Calculated properties

ZnO(10-10) (P6₃mc) with a GdScO₃(110) (Pnma) overlayer by r²SCAN+rVV10 -> work of separation 1.65 J/m², shortest distance across 1.96 Å, interface dipole -0.787 eV
KF(100) (Fm-3m) with an Ag(100) (Fm-3m) overlayer by r²SCAN+rVV10 (remark: this method failed a lab check: work of separation) -> work of separation 0.318 J/m²
InP(110) (F-43m) with a Zn₃P₂(100) (P4₂/nmc) overlayer, lattice match 2 by r²SCAN+rVV10 -> work of separation 1.49 J/m², shortest distance across 2.26 Å, interface dipole -0.0148 eV
GeTe(111) (Fm-3m)/YVO₄(100) (I4₁/amd) junction by r²SCAN+rVV10 with HSE06 band edges -> valence offset (film less substrate) 4.17 eV, conduction offset (film less substrate) 0.000572 eV
monoclinic Ga₂Si₂O₇ (space group C2/c, #15) by r²SCAN -> volume 11.0 Å³/atom
TiTe₂/1L MoSi₂N₄ junction by r²SCAN+rVV10 with HSE06 band edges (remark: this method failed a lab check: a barrier's change between two contacts, against spectra) -> electron barrier 1.37 eV, hole barrier 1.01 eV
I4/mmm TiH2(101) on Fm-3m Al(100), fit 2 by r²SCAN+rVV10 -> work of separation 1.91 J/m², shortest distance across 1.89 Å, contact potential -0.194 eV
P2/c InNbO4(010) on Ima2 Ca2Al2O5(010) by r²SCAN+rVV10 with HSE06 band edges -> valence offset (film less substrate) -0.982 eV, conduction offset (film less substrate) -1.40 eV